inward diffusive transport of O at the mixed Ni–Si termination of NiSi(010), axes b < a < c, the most weakly bound atom of an adsorbed layer of 10.4 O atoms/nm² (6 per cell), with the others left on the surface, from its most stable site up to 2.15 Å deep to that 2.15 to 4.3 Å deep | r²SCAN+rVV10 + harmonic transition-state theory on rescaled rev-vdW-DF2 geometries and vibrations (remark: not checked against measurements; a whole plane shifted sideways, so it may depend on the slab's size; metastable, as a structure with another adatom moved lies lower) | log10 of the rate constant in s⁻¹ (200 °C) -11.0 | log10 of the rate constant in s⁻¹ (300 °C) -6.8 | log10 of the rate constant in s⁻¹ (400 °C) -3.9